DFT results

a HfS2/Mo0.75W0.25Se2 heterobilayer was studied in r2SCAN+rVV10 with HSE06 band edges (remark: this method failed a lab check: barrier for holes), where its E_v(Mo0.75W0.25Se2) - E_v(HfS2) equals 1.31 eV. a SnSe2/GaS heterobilayer was studied in r2SCAN+rVV10 with HSE06 band edges (remark: this method failed a lab check: barrier for holes), where its E_v(GaS) - E_v(SnSe2) equals -0.313 eV.